{"formula": "Rh", "sg": "Fm-3m", "case": "foreign In atom on the (111) crystal face, unreconstructed, with the B step (close-packed, with a triangular microfacet), on the vicinal (332) surface with terraces 12.3 Å wide, one In per 8.0 Å of step, relative to In in place of a top-layer Rh atom in the terrace's middle", "xc": "PBEsol", "remark": "not checked against measurements", "site energy (in place of a step-edge Rh atom) [eV]": -0.36, "site energy (in place of a top-layer Rh atom at the step's foot) [eV]": 0.99, "site energy (attached to the step as an adatom, with the extra Rh atom at the bulk's energy) [eV]": -0.08, "site energy (as an adatom on the terrace, with the extra Rh atom at the bulk's energy) [eV]": 0.66}
{"formula": "amorphous In-Zn oxide (In:Zn = 5:1)", "case": "O atom (bonded to 4 In; to 3 In without the defect; 3.33 Å from the defect) at an O vacancy (charge 0; the missing O was bonded to 2 In and 1 Zn; nearest metals Zn at 1.7 Å, In at 2.1 Å, In at 2.5 Å, Zn at 2.7 Å and In at 3.0 Å)", "xc": "HSE06 on r²SCAN geometries", "remark": "such values missed their lab check; a learned potential made the glass; it may ionize in a larger cell", "quadrupole coupling C_Q of ¹⁷O [MHz]": -2.93}